{"compound": "MgO", "space_group": "Fm-3m", "system": "B on Mg's site next to F on O's site, charge +2, Cs symmetry, atom: the defect's B, with 3 O and 3 Mg as neighbours", "method": "r²SCAN", "single-atom (Einstein) wavenumber (stiffest axis, with all other atoms held) [cm-1]": 1026, "single-atom (Einstein) wavenumber (middle axis, with all other atoms held) [cm-1]": 1003, "single-atom (Einstein) wavenumber (softest axis, with all other atoms held) [cm-1]": 657}
{"compound": "Ir adatom on V(110)", "method": "RPBE", "remark": "the same calculation in r2SCAN+rVV10 missed its lab check on barriers; the slab's magnetism may be an artefact", "hopping diffusion barrier in the easiest direction [eV]": 0.475}
{"compound": "amorphous In-Ga-Zn oxide (In:Ga:Zn = 2:1:2)", "system": "Ga atom (bonded to 4 O; 2.35 Å from the defect) at an O vacancy holding two H (charge +2; as one H on metal and a hydroxyl; the missing O was bonded to 1 In, 1 Ga and 1 Zn; nearest metals Ga at 1.7 Å, In at 2.3 Å, Zn at 2.4 Å, In at 3.3 Å and Zn at 3.4 Å)", "method": "HSE06 on r2SCAN geometries", "remark": "such values missed their lab check; a learned potential made the glass", "quadrupole coupling C_Q of ⁷¹Ga [MHz]": 30.1}
{"compound": "zinc-blende CdTe", "space_group": "F-43m", "system": "Ru_Cd", "method": "HSE06", "distance from the Ru atom to its nearest neighbour, Te (charge +2) [Å]": 2.54, "displacement of the Ru atom from the lattice site (charge +2) [Å]": 0.08, "distance from the Ru atom to its nearest neighbour, Te (charge 0) [Å]": 2.72, "displacement of the Ru atom from the lattice site (charge 0) [Å]": 0.04, "distance from the Ru atom to its nearest neighbour, Te (charge -1) [Å]": 2.70, "displacement of the Ru atom from the lattice site (charge -1) [Å]": 0.06}
{"compound": "clean silver (111) surface", "system": "ordered monolayer of the phosphonic acid C11H25O4P (R-PO(OH)2 → RPO3H* + ½ H2, R = 11-hydroxyundecyl), 3.97 molecules per nm², 2 per cell", "method": "r2SCAN+rVV10 on rev-vdW-DF2 geometries", "remark": "this kind of calculation missed its lab check; such changes were mostly too negative", "change in work function on coating [eV]": 0.19}
{"compound": "non-crystalline GeS2", "system": "one triplet O2 molecule", "method": "r2SCAN+rVV10", "remark": "not checked against measurements; a learned potential made the glass; the search can miss sites where the gas takes an electron or reacts; in some cells one of the path's saddles is unconfirmed, so the barrier may be too low, or the top is approximate, as no saddle converged", "barrier to permeation (highest point of the easiest path through the glass, relative to the free gas, median over 5 cells) [eV]": 0.29, "barrier to permeation with zero-point energy (highest point of the easiest path through the glass, relative to the free gas, median over 5 cells) [eV]": 0.32, "barrier to diffusion (highest point of the easiest path through the glass, relative to the lowest site, median over 5 cells) [eV]": 0.51, "barrier to diffusion with zero-point energy (highest point of the easiest path through the glass, relative to the lowest site, median over 5 cells) [eV]": 0.52}
{"compound": "fluorine substituting for oxygen in amorphous indium zinc oxide with In:Zn = 1:5", "system": "at an O site originally bonded to Zn at 2.00 Å, Zn at 2.11 Å, In at 2.15 Å, In at 2.21 Å", "method": "HSE06 (relaxed in HSE06)", "remark": "a learned potential made the glass; not checked against measurements; one site in one model", "Fermi level, counted upwards from the conduction band minimum, at which the ion takes two electrons and parts into a neutral O vacancy and a distant ion (charge +1) [eV]": 0.66}
{"compound": "N vacancy near the Si3N4/GaN interface, polar faces of GaN", "system": "1.5 Å into the amorphous Si3N4 from interface 1, the Ga face, (0001), of GaN against Si3N4", "method": "r²SCAN", "remark": "one site in one model; shallow levels aren't counted; the defect moves or rebonds away from this site", "stable charge with the Fermi level at the VBM of GaN [e]": 1, "stable charge with the Fermi level at the CBM of GaN [e]": -1}
{"compound": "rutile TiO2 with 3 Sb for Ti and 1 Li for Ti in 16 formula units", "system": "lowest arrangement found, stress-free, space group C2, the ideal rutile cell's axes a ≤ b", "method": "PBEsol on r2SCAN+rVV10 geometries", "remark": "not checked against measurements; the rutile cell can't hold a distortion that may lower it", "mean Born effective charge of Li along a [e]": 1.30, "mean Born effective charge of Li along b [e]": 1.36, "mean Born effective charge of Li along c [e]": 1.29, "mean Born effective charge of O along a [e]": -2.69, "mean Born effective charge of O along b [e]": -2.72, "mean Born effective charge of O along c [e]": -3.20}
{"compound": "acidic hydrolysis of the Si-Si bond of SiH2F-SiH3 (Si cluster model) by H3O⁺(aq)", "system": "3 further explicit waters, etchant at 1 mol/L, associative path", "method": "LC-ωPBE-D3(BJ)/SMD//B3LYP-D4", "remark": "this method missed its lab check; no saddle was found, so a constrained structure stands in for it; probably too high, as the hydronium must stay beside the bond", "Gibbs energy of the first transition state relative to the separated reactants (Si-O forms, 25 °C) [kJ/mol]": 55.4}
{"compound": "Sb substituting for Zr in amorphous Cu50Zr50", "system": "mean over sites", "method": "PBEsol on r2SCAN geometries", "remark": "not checked against measurements; a learned potential made the glass; only 1 site gave a value", "substitution energy (against bulk Sb and bulk Zr) [eV]": -0.56}
{"compound": "(111)-oriented germanium in which every top surface atom carries one Br atom", "system": "etch step Br2(g) → Br (on a further Br) + Br (on the site's neighbour Br and a further Br), with none of the surface's bonds parted (the first reaction of Br2 near the Ge-Ge back bond of (*Ge)3GeBr), 1.25 nm² cell", "method": "HSE06-D3(BJ)//r2SCAN+rVV10 with a ωB97M-V cluster correction", "remark": "r2SCAN+rVV10 missed its lab check on barriers; a lower path may exist; another bond may react more easily", "activation barrier (from the adsorbed state) [eV]": 2.94, "transition-state energy (relative to the separated reactants) [eV]": 2.74, "reverse barrier [eV]": 0.25, "overall barrier (largest rise from any state to a later one) [eV]": 2.94}
{"compound": "Mg adatom on Mo(100)", "method": "PBEsol", "distance to the nearest Mo atom (at its lowest site) [Å]": 2.88, "height above the clean surface's outermost atom (at its lowest site) [Å]": 1.71, "Bader charge (at its lowest site) [e]": 0.96, "magnitude of its Hirshfeld spin moment (at its lowest site) [μB]": 0.00}
{"compound": "(-111)-oriented β-ZrF4 surface", "system": "ligand transfer F* + AlH(CH3)2 → H* + AlF(CH3)2, which hands H to a top Zr atom (originally bonded to 6 F), 1.80 nm² cell", "method": "transition-state theory on HSE06-D3(BJ)//r2SCAN+rVV10", "remark": "r2SCAN+rVV10 missed its lab check on barriers; a higher saddle may lie on the way; a lower path may exist; the products lie above the transition state", "log10 of the rate constant of crossing the barrier in s⁻¹ (from the adsorbed state, 150 °C)": 7.1, "log10 of the rate constant of crossing the barrier in s⁻¹ (from the adsorbed state, 250 °C)": 8.3, "log10 of the rate constant of crossing the barrier in s⁻¹ (from the adsorbed state, 350 °C)": 9.1}
{"compound": "clean monoclinic WO3(001)", "system": "reaction ZnEt2 → ZnEt* + Et* (dissociative adsorption), 1.08 nm² cell", "method": "r2SCAN+rVV10", "remark": "not checked against measurements; charge probably enters the slab's conduction band, so it's sensitive to the k-mesh and method", "reaction energy (from the separated reactants to the product, at the best site found) [eV]": -1.78}
{"compound": "interstitially incorporated Ni in amorphous AlN", "system": "charge +2, mean over cells' lowest sites", "method": "r²SCAN", "remark": "a learned potential made the glass", "Bader charge of Ni [e]": 0.59, "net spin moment [μB]": 0.0}
{"compound": "wurtzite AlN", "space_group": "P63mc", "system": "Be on Al's site next to interstitial H, charge -1, spin 1/2, about Cs symmetry, nucleus: Be with 4 N at 1.81 to 1.86 Å, part of the defect, 2.37 Å from the atom with the most spin", "method": "DD-PBE0 on HSE06 geometries", "remark": "this charge is never the stable one", "isotropic ⁹Be hyperfine coupling a [MHz]": -1.03, "axial ⁹Be hyperfine coupling b (A∥ = a + 2b) [MHz]": -0.46, "quadrupole coupling eQVzz/h of ⁹Be [MHz]": -0.12, "net spin on the atom (in its Voronoi cell) [electrons]": 0.001}
{"compound": "the reaction SiHCl3* → SiCl3* + H* on Ru/Si-terminated CsCl-type RuSi(110) precovered with 14.4 Si per nm²", "system": "0.97 nm² cell", "method": "harmonic transition-state theory on optB88-vdW//rev-vdW-DF2", "remark": "the same calculation in rev-vdW-DF2 missed its lab check on clean surfaces' barriers", "log10 of the forward rate constant in s⁻¹ (200 °C)": 4.2, "log10 of the forward rate constant in s⁻¹ (300 °C)": 5.5, "log10 of the forward rate constant in s⁻¹ (400 °C)": 6.5, "log10 of the reaction probability per collision from the gas (300 °C)": -6.2}
{"compound": "TiC", "space_group": "Fm-3m", "system": "Pd migration by the vacancy mechanism, on C's site, paired with a vacancy of C", "method": "RPBE on r2SCAN geometries", "remark": "not checked against measurements", "solute-vacancy binding energy (positive if they attract) [eV]": 0.14}
{"compound": "amorphous SiO2 surface with 4.1 OH groups per nm²", "system": "band of the Si-O stretch of OH bonded to Si (mixed with the bend of OH bonded to Si; motion of the slab's own bonds; the higher in wavenumber of 2 such; one mode per cell) at the reacting site after the step O-H* + O-MoCl4* → (O)2MoCl3* + HCl (earlier: MoCl5 binds at O-H and loses Cl as HCl), 1.5 nm² cell", "method": "PBEsol", "remark": "not checked against measurements; one small patch, and a learned potential made the glass; another conformer than in r2SCAN+rVV10; the product may have lower forms", "infrared intensity (per cell, field normal to the surface) [km/mol]": 49}
{"compound": "reaction Al(iPr-amd)(C2H5)2* → Al(iPr-amd)(C2H5)* + C2H5* on Al/Cu-terminated θ-CuAl2(101)", "system": "iPr-amd: N,N'-diisopropylacetamidinate", "method": "RPBE//rev-vdW-DF2", "remark": "the reactant is unbound in this method, so this means little", "activation barrier from the adsorbed reactant [eV]": 0.43}
{"compound": "Y-substituted cubic SrTiO3 (Pm-3m) ([Y] = 6.2×10²⁰ cm⁻³, 3.7% of Sr sites)", "system": "periodic array of neutral dopants, at the undoped r2SCAN lattice, no spin-orbit coupling", "method": "TASK on r2SCAN geometries", "remark": "not checked against measurements; forms that distort the whole host were lower", "Fermi level above the conduction band edge (undoped host with as many electrons in rigid bands) [eV]": 0.102, "density of states at the Fermi level (undoped host with as many electrons in rigid bands) [per eV per cm³]": 1e+22}
{"compound": "wurtzite GaN with 12.5% Zn and 12.5% Ge on the cation sublattice", "system": "stress-free, one quasi-random Ga36Zn6Ge6N48 cell", "method": "r2SCAN+rVV10", "effective coordination number of Ga": 3.9, "mean bond length of Ga [Å]": 1.940, "effective coordination number of Ge": 3.9, "mean bond length of Ge [Å]": 1.878, "effective coordination number of Zn": 4.0, "mean bond length of Zn [Å]": 2.011}
{"compound": "TaN", "space_group": "P-62m", "system": "Mo migration by the interstitial mechanism", "method": "r²SCAN", "remark": "not checked against measurements; a lower path may be missing", "migration barrier (within the (001) plane) [eV]": 1.96, "upper bound on the migration barrier (in all three dimensions) [eV]": 2.30}